Calculated properties

Q: What does r2SCAN give for Zn5Pb3Si4 in P-43m (remark: doubtful: the cell and its end members may not have kept one structure)?
A: The alloy formation enthalpy from the Fm-3m parent compounds Zn<sub>2</sub>Si and Pb<sub>2</sub>Si is 168.3 meV atom⁻¹.

Q: What does PBEsol give for ZnPbSi in F-43m?
A: The alloy formation enthalpy from the Fm-3m parent compounds Zn<sub>2</sub>Si and Pb<sub>2</sub>Si is 162.6 meV atom⁻¹.